Computed values

Within r2SCAN meta-GGA, BiCu4P10 (R3m, #160) is found to have an average interband contribution to Im(ε) in the 800–2500 nm range of 9.9.
Fe5TiV4 (P4/mmm, #123) was studied in r2SCAN meta-GGA, where its modulus of rigidity equals 91.2 GPa, its elastic modulus (E) equals 217 GPa, its Poisson's ratio σ equals 0.19, its theoretical density equals 6.87 g/cm3, its modulus of hydrostatic compression equals 116 GPa and its A_U equals 0.00.
Within r2SCAN meta-GGA, EuN5Np4 (R-3m, #166) is found to have a closest Np–N contact distance of 2.39 angstrom and a closest Eu–N contact distance of 2.62 angstrom.
N3NbYZr (P2_1/m, #11) was studied in r2SCAN meta-GGA, where its reflectivity at 450 nm equals 32 %, its reflectivity at 550 nm equals 32 %, its reflectivity at 633 nm equals 34 % and its reflectivity at 650 nm equals 35 %.
Within r2SCAN+rVV10, Ba2HgSb2 (Cmc21) is found to have a closest Hg–Sb contact distance of 2.91 angstrom and a closest Ba–Sb contact distance of 3.38 angstrom.
AgGa2O6V (C2/c, #15) was studied in r2SCAN meta-GGA, where its mean Bader atomic volume of silver equals 20.4 Å³, its mean Bader atomic volume of gallium equals 8.1 Å³, its mean Bader atomic volume of vanadium equals 7.5 Å³ and its mean Bader atomic volume of oxygen equals 15.2 Å³.
Within r2SCAN+rVV10, I3OsPr3 (P2_1/m, #11) is found to have a closest Pr–Os contact distance of 2.69 angstrom and a closest Pr–I contact distance of 3.22 angstrom.
Within r2SCAN meta-GGA, Al4AuNiY2 (Amm2, #38) is found to have an average Bader charge of Y of 1.60 e, an average Bader charge of Ni of -2.70 e, an average Bader charge of Au of -3.54 e and an average Bader charge of Al of 0.76 e.
C11H12Cl2N2OS (P-1) was studied in r2SCAN+rVV10, where its mean Bader atomic volume of carbon equals 9.1 Å³, its mean Bader atomic volume of hydrogen equals 6.0 Å³, its mean Bader atomic volume of oxygen equals 16.1 Å³, its mean Bader atomic volume of nitrogen equals 13.9 Å³, its mean Bader atomic volume of sulfur equals 31.4 Å³ and its mean Bader atomic volume of chlorine equals 29.5 Å³.
Bi2CPu2Sc2 (I4/mmm, #139) was studied in r2SCAN meta-GGA, where its μ_0M_s equals 0.81 T and its electron spin polarisation at ε_F equals 95 %.
AgGa2Y5 (I4/mcm, #140) was studied in r2SCAN meta-GGA, where its cell volume per atom equals 26.3 Å3/atom.
AlHfIrRh (F-43m, #216) was studied in r2SCAN meta-GGA, where its Hf 5d projected DOS at the Fermi level (states/eV per Hf atom) equals 0.37, its Rh 4d projected DOS at the Fermi level (states/eV per Rh atom) equals 1.08, its Ir 5d projected DOS at the Fermi level (states/eV per Ir atom) equals 0.61 and its Al 3p projected DOS at the Fermi level (states/eV per Al atom) equals 0.28.
AgAlGa3 (Pmma, #51) was studied in r2SCAN meta-GGA, where its Al 3p orbital occupancy per atom equals 1.9 and its centroid of the occupied Al 3p PDOS (E_F = 0) equals -4.65 eV.
Rb2Se4SnZn (I-42m, #121) was studied in r2SCAN+rVV10, where its formation enthalpy equals -1.01 eV atom⁻¹.
C3H19NNa2O12P2 (P-1, #2) was studied in r2SCAN+rVV10 shifted to the HSE06 gap, where its direct absorption onset at α = 1 μm⁻¹ equals 6.80 eV, its theoretical offset of the absorption onset above the band gap equals 0.57 eV, its direct absorption onset at α = 10 μm⁻¹ equals 8.40 eV, its direct-transition absorption coefficient α(589 nm) equals 0.00 per μm and its η_max of an ideal 0.5 μm thick solar cell (direct transitions only) equals 0.0 %.
Ge4SeS3 (P-1) was studied in HSE06 hybrid DFT, where its theoretical minimum direct band gap equals 1.63 eV and its theoretical band gap with SOC equals 1.62 eV.
Within r2SCAN meta-GGA, InIrY3 (Fmmm, #69) is found to have a net magnetic moment μ of 0.04 Bohr magnetons per atom.
Ca2CuUS5 (Cmc21) was studied in r2SCAN meta-GGA, where its closest Cu–S contact distance equals 2.28 angstrom, its closest U–S contact distance equals 2.56 angstrom and its closest Ca–S contact distance equals 2.78 angstrom.
Au4Mg2PdZn (P4/mmm, #123) was studied in r2SCAN meta-GGA, where its dip position in the reflection spectrum equals 500 nm and its reflectance at the local minimum of the reflection spectrum equals 61 %.
C8H7BrO2Ru (P-1, #2) was studied in r2SCAN+rVV10 shifted to the HSE06 gap, where its direct absorption onset at α = 1 μm⁻¹ equals 3.88 eV, its theoretical offset of the absorption onset above the band gap equals 0.15 eV, its direct absorption onset at α = 10 μm⁻¹ equals 4.67 eV, its direct-transition absorption coefficient α(589 nm) equals 0.00 per μm and its η_max of an ideal 0.5 μm thick solar cell (direct transitions only) equals 0.2 %.
Within r2SCAN meta-GGA, LiSSeTa (P6_3mc, #186) is found to have a S quadrupolar coupling constant C_Q (absolute value) of 3.15 MHz and a highest-frequency S NQR line of 1.57 MHz.
Within r2SCAN meta-GGA, C3GaHf4 (P6_3/mmc, #194) is found to have an unscreened Drude plasma energy of 3.46 eV, a minimum unscreened ħω_p over polarizations of 1.69 eV, a lowest bulk plasmon energy of 20.44 eV, a solar absorptance of an opaque sample of 49 %, a daylight transmittance of a 10 nm film of 26 % and a spectral width of the hyperbolic regime of 0.00 eV.
Within r2SCAN meta-GGA, 119Sn Mössbauer spectroscopy of AlIn2Ni6Sn3 (Pmm2, #25) is found to have an average Mössbauer isomer shift (IS) referenced to CaSnO3 or SnO2 of 1.87 mm/s.
Al2Sn2Sr (P-3m1, #164) was studied in r2SCAN meta-GGA, where its Sr-site V_zz equals 0.02 ×10²¹ V/m², its Al-site V_zz equals 0.24 ×10²¹ V/m², its aluminum electric field gradient (EFG) asymmetry parameter equals 0.00, its Al quadrupolar coupling constant C_Q (absolute value) equals 0.837 MHz, its highest-frequency Al NQR line equals 0.251 MHz and its Sn-site V_zz equals -2.38 ×10²¹ V/m².
Within r2SCAN+rVV10, Br6GaK2Sb (R3, #146) is found to have an E_above_hull of 146 meV/atom, a cohesive energy per atom of 2.81 eV atom⁻¹, a theoretical density of 3.59 g/cm3 and a ΔE_f with SOC of -1.151 eV atom⁻¹.
Within r2SCAN+rVV10, Ba3NpS6 (R-3c, #167) is found to have a magnitude of m_s(Np) with SOC of 1.45 μB.
C10H9I3N2 (P-1, #2) was studied in r2SCAN+rVV10, where its conduction-band effective mass at 2° to the b direction equals 0.14 m_e, its electron mass 20° off the a-axis equals 11 m_e and its conduction-band effective mass at 7° from the normal to the (001) plane equals 26 m_e.
C3H4N2O2 (C2/c, #15) was studied in r2SCAN+rVV10, where its conduction-band effective mass at 17° from the normal to the (001) plane equals 1.3 m_e, its electron effective mass along [010] equals 2.2 m_e and its electron mass 17° off the a-axis equals 2.9 m_e.
Within r2SCAN meta-GGA, CaMg4Rh (Pmma, #51) is found to have an unscreened Drude plasma energy of 4.27 eV, a minimum unscreened ħω_p over polarizations of 3.78 eV, a lowest bulk plasmon energy of 10.08 eV, a localized surface plasmon resonance quality factor −ε_1/ε_2 at 633 nm of 1.0, a solar absorptance of an opaque sample of 28 % and a daylight transmittance of a 10 nm film of 38 %.
BiCrBO5 (C2/c) was studied in r2SCAN+U, where its Fermi-level DOS including spin-orbit effects equals 0.17 per eV per atom.
Ge3Sr3Zn (C2/m, #12) was studied in r2SCAN meta-GGA, where its Zn-site V_zz equals -1.98 ×10²¹ V/m², its zinc electric field gradient (EFG) asymmetry parameter equals 0.51, its Zn quadrupolar coupling constant C_Q (absolute value) equals 5.83 MHz and its highest-frequency Zn NQR line equals 1.67 MHz.
K3Ba2CeO6 (C2/m) was studied in HSE06 hybrid DFT, where its theoretical band gap equals 0.40 eV.